First-principles data

With r2SCAN meta-GGA, we obtain for a Ga atom (bonded to 6 O; 3.90 Å from the defect) at an O vacancy holding one H (charge -1; as H on metal; the missing O was bonded to 1 In, 1 Ga and 1 Zn; nearest metals In at 1.5 Å, Ga at 1.6 Å, Ga at 2.6 Å, Ga at 3.5 Å and Ga at 3.6 Å) in am-InGaZnO$_{4}$ (remark: not checked against measurements; a learned potential made the glass; the structure isn't a minimum in HSE06; metals trap two of the electrons, and in HSE06 such forms are almost never as stable as charge +1; without the cell's charged background, about 0.2 eV higher per unit of positive charge; with the core hole its sign may differ) an initial-state Ga 1s core-level shift (CLS) from the mean Ga binding energy in the defect-free film of -0.28 eV and an initial-state ΔBE(Ga 1s) vs. the same atom without the defect of -0.01 eV.